{"compound": "Sn3GeO8", "space_group": "Immm", "system": "Ta substituting for Sn (site 2 of 2), 1 in 6", "method": "PBE", "ΔE_sub [eV]": -3.43}
{"compound": "Pb2SnS3", "space_group": "P21/m", "system": "Ag substituting for Pb (site 2 of 2), 1 in 8", "method": "PBE", "ΔE_sub [eV]": 1.37}
{"compound": "yttrium fluoride YF3", "space_group": "No. 221", "system": "substitutional In impurity at the Y site, site fraction 1/8", "method": "rSCAN", "remark": "doubtful: it includes the strain energy of another functional's geometry", "ΔE_sub [eV]": 6.57}
{"compound": "2H-MoSe2", "space_group": "No. 194", "system": "substitutional Sb impurity at the Mo site, site fraction 1/8", "method": "r²SCAN+D3(BJ)", "ΔE_sub [eV]": 4.78}
{"compound": "Cd2InGa3O8", "space_group": "R-3m", "system": "Cl substituting for O (next to 1 Cd and 3 Ga), 1 in 16", "method": "PBEsol", "ΔE_sub [eV]": 2.32}
{"compound": "ordered MoSe0.5Te1.5", "space_group": "No. 156", "system": "substitutional Bi impurity at the Te site (site 1 of 3), site fraction 1/12", "method": "optB88-vdW", "remark": "doubtful: it includes the strain energy of another functional's geometry", "ΔE_sub [eV]": 1.41}
{"compound": "AlGa3P2Sb2", "space_group": "No. 8", "system": "substitutional Sn impurity at the Sb site (next to 2 Al and 2 Ga), site fraction 1/8", "method": "PBEsol+D3(BJ)", "remark": "doubtful: it includes the strain energy of another functional's geometry", "ΔE_sub [eV]": 0.69}
{"compound": "hafnium tantalum niobium nitride Hf2TaNbN4", "space_group": "No. 156", "system": "substitutional Zr impurity at the Ta site, site fraction 1/4", "method": "PET-MAD-S 1.6 (machine-learned potential)", "ΔE_sub [eV]": -1.38}